Calculated properties

| compound | space group | case | theory | remark | surface energy per unit area [J/m2] | measured |
|---|---|---|---|---|---|---|
| Mg2Ir5SiB2 | P4/mbm | (110) surface | r²SCAN | - | 2.0 | - |
| Nb3Tc | P4/mmm | (113) surface | r²SCAN | - | 2.9 | - |
| La2YO3 | P-3m1 | (10-11) facet | r2SCAN+rVV10 | - | 1.3 | - |
| Hf4N5 | I4/m | (001) surface | LDA | - | 1.5 | - |
| Mn3FeCo4 | P4/mmm | (100) facet | r²SCAN | - | 2.4 | - |
| ZnTiTa2O8 | P2 | (001) surface | r²SCAN | - | 1.8 | - |
| Co3Sn2 | R-3m | (10-11) facet | r²SCAN | - | 1.0 | - |
| Cr2GeO6 | P4_2/mnm | (101) facet | r²SCAN | - | 1.3 | - |
| Cd4ZnTe5 | I-4 | (211) facet | r2SCAN+rVV10 | - | 0.5 | - |
| β-silicon nitride | P6_3/m | (10-10) facet | r²SCAN | may be polar | 2.8 | Si3N4 (phase not stated): mean surface energy 1.8 J/m² (powder, clean, not oxidised) |
| Cu3TaTe4 | I-42m | (110) surface | r2SCAN+rVV10 | - | 0.3 | - |
| HfTe | R-3m | (01-15) facet | r2SCAN+rVV10 | - | 0.1 | - |
| AgMg2InSe4 | Pmn2_1 | (010) facet | r²SCAN | - | 0.4 | - |
| Na2ReBr6 | P-31m | (0001) surface | r2SCAN+rVV10 | - | 0.1 | - |
| MgNb2O6 (magnesium niobate) | Pbcn | (110) facet | r2SCAN+rVV10 | - | 1.3 | - |
| Ba2GdMoO6 | I4/m | (11-1) surface | r²SCAN | - | 1.0 | - |
| Cu2GeSe2S | Cmc2_1 | (310) facet | r2SCAN+rVV10 | - | 0.5 | - |
| CuMg5O6 | C2/m | (10-1) surface | r2SCAN+U+rVV10 | - | 1.1 | - |
| Lu3ScS6 | R3 | (0001) facet | r²SCAN | - | 0.5 | - |
| Cu2In2SeS3 | C2 | (11-1) facet | r2SCAN+rVV10 | - | 0.6 | - |
| MgGaAlO4 | P4122 | (210) surface | r²SCAN | - | 1.9 | - |
| L12 TiPd3 | Pm-3m | (111) facet | r²SCAN | - | 1.7 | - |
| Ba3SrRu2O9 | C2/c | (011) facet | r2SCAN+rVV10 | - | 1.2 | - |
| B2 MgPd | - | (111) facet | r²SCAN | - | 1.4 | - |